TiCo₂Si, (110) slab, approximately 8 Å thick, with Fe on the outermost Co sites; HSE06; calculated VBM–CBM gap: 0.00 eV